Q: What does r2SCAN's bands fitted to HSE06's (with spin-orbit coupling) give for MgSb₃Zn₂ (P2₁/c, monoclinic) (temperature: 600, bands: hse06, carriers: holes, doping: 19)?
A: The SOC-included HSE06 gap of the input bands is 0.74 eV.

Q: What does r²SCAN give for BNb₂S (P6₃/mmc, hexagonal)?
A: The shear modulus is 126 GPa and the Young's modulus is 309 GPa.

Task: estimate the HSEsol result for RhSiTe (P2₁/c, monoclinic) (remark: without LO-TO splitting).
Answer: highest phonon wavenumber at q = 0 (without LO–TO splitting) 455 1/cm

Task: estimate the r2SCAN with independent particles and HSE06's gap result for TiSnO4 (Pnc2) (gap: HSE06, wavelength: 589, thickness: 500).
Answer: spread in the absorption edge across light polarizations 0.03 eV, abs. coeff. (589 nm) 0.00 per μm, maximum theoretical power conversion efficiency (PCE) of a solar absorber layer 500 nm thick 0.0 %, independent-particle electronic dielectric constant 4.59 and constringence 26.4